First-principles data

## MoWRu5Cu (Amm2)
r2SCAN+SOC results
remark: doubtful: it includes the strain energy of another functional's geometry
ΔH_mix relative to W2Ru5Cu (Amm2) and Mo2Ru5Cu (Amm2): 0.099 meV per atom